Computed values

| compound | symmetry | method | ΘD (elastic) [K] |
|---|---|---|---|
| NaKRbSb | P-3m1 | PBEsol | 174.4 |